Mg2HfZr3N6 (space group C2/m), (010) surface, 14.3 Å film by DFT (PBEsol) => surface energy 2.49 J/m2
NbPtGe (space group P21/m), (010)-oriented surface, 3.9 Å thick film by MACE-MPA-0 (machine-learned potential) => surface energy 1.53 J/m2
LaZn3Si (space group I4mm), (100)-oriented surface, 8.3 Å thick film by DFT (r2SCAN) => surface energy 1.27 J/m2
Sc4ZrN4 (space group I4/m), (100)-oriented surface, 10.7 Å thick film by PET-MAD-S 1.6 (machine-learned potential) => surface energy 2.03 J/m2
Sr2AgZn (space group P4/mmm), (110) surface, 8.2 Å film by SevenNet-l3i5 (machine-learned potential) => surface energy 0.28 J/m2
Cu3Ge (copper germanide) (space group P63/mmc), (0001)-oriented surface, 12.5 Å thick film by vdW-DF2 (remark: doubtful: it includes the strain energy of another functional's geometry) => surface energy 0.21 J/m2
PtGeSb (space group P21/c), (010)-oriented surface, 9.7 Å thick film by DFT (PBEsol) => surface energy 1.17 J/m2
AuAgCuIn3 (space group C2/m), (110) surface, 4.7 Å film by DFT (r2SCAN) => surface energy 0.58 J/m2
PtAl4Ge (space group P4/mmm), (101)-oriented surface, 3.4 Å thick film by hybrid DFT (HSE06) (remark: doubtful: it includes the strain energy of another functional's geometry) => surface energy 1.01 J/m2
PtAu4Cu5 (space group P4/mmm), (101) surface, 11.0 Å film by hybrid DFT (HSE06) (remark: doubtful: it includes the strain energy of another functional's geometry) => surface energy 1.33 J/m2
LaSc2Al3 (space group P4/mmm), (110)-oriented surface, 9.8 Å thick film by HSE12s+SOC (remark: doubtful: it includes the strain energy of another functional's geometry) => surface energy 1.07 J/m2
Y3ScAg2 (space group P4/mmm), (110) surface, 10.0 Å film by DFT (PBEsol) => surface energy 1.07 J/m2